First-principles data

HgF₂ in Fm3̄m, no. 225, uniaxial strain ∥ [111]: -2.4% by GLLB-SC => theoretical VBM–CBM gap 3.0 eV
L12 Ni3Ge in Pm-3m, at 4 GPa by DFT-PBEsol => cell volume per atom 11 A^3/atom
AlBPSb in P3m1, no. 156 by PBEsol+D3(BJ) => me* 0.26 m_e
GaAlSb2 in I-42d by DFT-PBEsol (remark: doubtful) => average ε∞ 14.79, static refractive index n(0) averaged over directions 3.845
CaC2 in I4/mmm, at 10 GPa by DFT-PBE (remark: doubtful) => directional harmonic mean hole mass ⟨1/mh*⟩⁻¹ 2.087 m_e
MgGeO₂ in R3̄m, no. 166 by HSE06@PBE => theoretical VBM–CBM gap 1.9 eV
Sc₄AsP₃ in Pm3̄m, no. 221 by PET-OMAD-S (machine-learned potential) => Hill-averaged shear modulus GH 56.41 GPa, Young's modulus E in the Hill approximation 138.4 GPa, maximum zone-centre vibrational frequency of the computational cell 303.5 1/cm, energy of mixing ΔE_mix (reference states: ScAs and ScP, both in space group Fm3̄m) 8.160 meV/atom, Poisson's ratio (Voigt–Reuss–Hill average) 0.227, isotropic aggregate VP 6.401 km s⁻¹
SnGeSi₄ in I4̄m2, no. 119 by PET-OMAD-S (machine-learned potential) => formation energy from the elements 0.1 eV per atom
Mg₃NF₃ in Pm3̄m, no. 221 by DFT-PBE => minimum optical phonon frequency ω_min at the Γ point (imaginary modes negative) 194.1 1/cm
Ba₃CaS₄ in Pm3̄m, no. 221 by DFT-PBE => theoretical VBM–CBM gap 2.2 eV
RuAgCu2 in P3m1 by DFT-r2SCAN => bulk resistivity × MFP, directional mean 7.346 10⁻¹⁶ Ω m², ρλ figure of merit for basal-plane transport 5.978 10⁻¹⁶ Ω m², ρ0λ along c 13.55 10⁻¹⁶ Ω m², Poisson's ratio (Voigt–Reuss–Hill average) 0.361, isotropic aggregate VP 4.880 km s⁻¹, polycrystalline transverse sound velocity 2.278 km s⁻¹
AlNbCP in P3m1, no. 156 by DFT-PBEsol => minimum optical phonon frequency ω_min at the Γ point (imaginary modes negative) 156.7 1/cm, basal-plane resistivity due to electron-phonon scattering at room temperature 32.26 uOhm cm, phonon-limited electrical resistivity ρc at room temperature 16.56 uOhm cm, EPC constant λ 0.391, electronic mean free path ℓ at room temperature 6.835 nm
CaMg₂As₂ in P3̄m1, no. 164 by DFT-PBEsol => minimum optical phonon frequency ω_min at the Γ point (imaginary modes negative) 110.6 1/cm, lattice thermal conductivity (κxx + κyy + κzz)/3 at room temperature 5.814 W m⁻¹ K⁻¹, lattice thermal conductivity κ⊥ (normal to c) at room temperature 6.069 W m⁻¹ K⁻¹, phonon thermal conductivity along the c-axis at room temperature 5.302 W m⁻¹ K⁻¹, κl,avg (300 K, no isotope scattering) 5.880 W m⁻¹ K⁻¹
MgZnSe₂ in R3̄m, no. 166 by DFT-PBE => Poisson's ratio (Voigt–Reuss–Hill average) 0.236, isotropic aggregate VP 4.974 km s⁻¹, polycrystalline transverse sound velocity 2.923 km s⁻¹, Debye temperature from elastic constants 352.3 K
LuNbO4 in I41/amd by DFT (LDA) => theoretical smallest valence-to-conduction band gap at the same k-point 4.056 eV
Ge₃Si in P3m1, no. 156, ε_biax = -3% in the (0001) plane by GFN1-xTB (tight binding) => strain energy 22.40 meV/atom, mean biaxial stress (tension positive) -5.222 GPa